First-principles data

r2SCAN run on AsCa2Pd4Sb3 (P-4m2) finished: volume = 22 Å³ per atom
r²SCAN+rVV10 run on C8H6ClF3N2O4 (P-1) finished: mean Bader basin volume (C) = 9.1 Å³, mean Bader basin volume (H) = 4.9 Å³, mean Bader basin volume (O) = 16.4 Å³, mean Bader basin volume (N) = 13.5 Å³, mean Bader basin volume (Cl) = 5.4 Å³, mean Bader basin volume (F) = 15.1 Å³
r2SCAN run on ordered NiGe0.5Si0.5 (P21/m) finished: volume = 13 Å³ per atom
r2SCAN run on BaBiO3 (Imma) finished: field gradient Vzz (Ba) = -5.75 ×10²¹ V/m², field gradient's asymmetry (Ba) = 0.58, quadrupole coupling size (Ba) = 32.8 MHz, highest NQR line (Ba) = 17.3 MHz, field gradient Vzz (Bi) = -1.62 ×10²¹ V/m², field gradient's asymmetry (Bi) = 0.02
r²SCAN+rVV10 run on HO4PSn (P21/c), Sn-119 Mossbauer data finished: isomer shift against CaSnO3 or SnO2 (Sn) = 3.75 mm/s, quadrupole splitting (Sn) = 1.73 mm/s, field gradient Vzz (Sn) = -20.9 ×10²¹ V/m², field gradient's asymmetry (Sn) = 0.09
r2SCAN run on Hf2Co3Ir (R-3m) finished: states at Fermi level with spin-orbit coupling = 0.62 per eV per atom, cohesive energy with spin-orbit coupling = 5.87 eV/atom
HSE06 run on AuCKO3 (Ibca) finished: theoretical band gap = 3.2 eV
r2SCAN run on RbTlCaF4 (I4mm) finished: nearest neighbours (Ca–F) = 2.21 Å, nearest neighbours (Tl–F) = 2.54 Å, nearest neighbours (Rb–F) = 2.69 Å
r2SCAN run on Ac2AlN3 (Cmce) finished: electrons per atom (filled shells, N 2p) = 4.1, band centre from the valence band top (filled shells, N 2p) = -1.66 eV
r2SCAN run on Ba2SrCaO4 (P2/m) finished: gap slope with pressure = -32.5 meV/GPa, theoretical gap slope with log volume = 2.80 eV, theoretical least direct gap slope with log volume = 2.80 eV, hydrostatic bulk modulus = 86.0 GPa
r2SCAN run on GeN2Ti4 (Cmcm) finished: reflectance (450 nm) = 43 %, reflectance (550 nm) = 50 %, reflectance (633 nm) = 55 %, reflectance (650 nm) = 55 %
r2SCAN run on AuCa2CuN (P21/m) finished: unscreened plasma energy of free electrons = 3.20 eV, least unscreened plasma energy over polarisations = 1.13 eV, lowest plasmon = 11.32 eV, sunlight absorbed by an opaque piece = 58 %, daylight through a 10 nm film = 36 %, width of hyperbolic range = 0.58 eV